Simulation summary

At the r2SCAN+rVV10 level, Tc$_4$K$_3$O$_{12}$ in P23, no. 195 shows a volume of 14.0 Å³/atom.
At the r2SCAN+U level, OsFeCa$_2$O$_6$ in Cm, no. 8 shows a volume of 11.4 Å³/atom.